Simulation summary

compound; symmetry; method; result
NbFe6P4; P-6m2; r2SCAN; electronic DOS at the Fermi energy 0.25 per eV per atom
CaYPd2 intermetallic; P4/mmm, No. 123; r2SCAN; "EFG tensor eigenvalue Vzz for Pd -1.58 ×10²¹ V/m²; Pd quadrupolar asymmetry parameter ηQ 0.10; absolute value of the nuclear quadrupole coupling constant of palladium 25.2 MHz; highest Pd NQR frequency 7.54 MHz"